Calculated properties

Compound & Symmetry & Case & Method & Remark & Magnetic moment [μ_B/atom] & measured \\
\hline
VHfO₄ & I4̄m2 & - & PBE & - & 0.17 & - \\
AgCo & R3̄m & - & WC & - & 0.89 & - \\
CoFeMn₂(010) surface & Immm & 3.9 Å slab & PBEsol & doubtful & 0.66 & - \\
Heusler VMn2Al & Fm-3m & (110) surface, 6.1 Å film & PBEsol & doubtful & 0.79 & - \\
Fe3Ni2 & I4/mmm & (110) surface, 3.5 Å film & PBEsol & - & 2.03 & - \\
FeNbO2Se2 & P2/m & - & LDA & - & 0.53 & - \\
alpha-titanium trichloride & - & - & HSEsol & - & 0.25 & - \\
CoRuSi₂ & P2₁ & - & PBEsol & - & 0.18 & - \\
Ni₂MgO₃ & P3̄m1 & - & PW91 & - & 0.67 & - \\
Pt₂V & - & (001) film, ~13 Å thick, outermost Pt replaced by Ni & vdW-DF & - & 0.18 & - \\
Co₂FeMn(010) surface & Immm & 8.1 Å slab & PBE & - & 2.40 & - \\
olivine LiFeAsO4 & Pnma & - & r²SCAN & not the ground state & 0.57 & - \\
NbVO₄(110) surface & I4₁md & 9.4 Å slab & PBEsol & - & 0.33 & - \\
VHfSe₄ & P2/m & - & PBE+D3(BJ) & - & 0.19 & - \\
cobalt (Co) & Fm3̄m & (001)-oriented surface, 3.5 Å slab & LDA & - & 1.75 & - \\
CoRu₃Mo₃ & R3m & - & LDA & - & 0.08 & - \\
γ′-trinickel aluminide(111) surface & - & 4.1 Å slab & optB88-vdW & - & 0.23 & - \\
IrCo & P4/mmm & - & PBEsol & - & 0.45 & - \\
rutile VO2 & P42/mnm & - & PBEsol & - & 0.33 & - \\
Pd₂GdP₂(100) surface & I4/mmm & 6.2 Å slab & PBE & - & 1.42 & - \\
Fe₂BaSe₃ & Pnma & - & PBE & not the ground state & 1.04 & - \\
alpha-Sr2VO4 & I4/mmm & (001) surface, 12.6 Å film & HSE06 & - & 0.14 & - \\
CrVCl₆ & - & sheet & WC & - & 0.62 & - \\
In₂NiCo & P4/mmm & - & PBEsol & - & 0.18 & - \\
hexagonal close-packed nickel & - & - & LDA & - & 0.61 & Ni (Fm-3m): saturation moment per atom 0.616 μB (near 0 K) \\
B2 cobalt monosilicide(110) surface & - & 7.8 Å slab & PBE & - & 0.20 & - \\
Pd₃RhCoFe₅ & P4mm & - & PBEsol & - & 1.79 & - \\
CrPdSb₂ & - & (10-10) film, ca. 7 Å thick & AM05 & - & 0.78 & - \\
Co2B & I4/mcm & (101) surface, 4.8 Å film & PBEsol & - & 0.68 & - \\
Pt₂CoFe(110) surface & Pmmm & 8.8 Å slab & PBE & doubtful & 1.43 & - \\
B2 FeCo(110) surface & Pm3̄m & 9.9 Å slab & PBEsol & - & 2.22 & - \\
AlCo₃(111) surface & Pm3̄m & 8.1 Å slab & PBE & - & 1.03 & - \\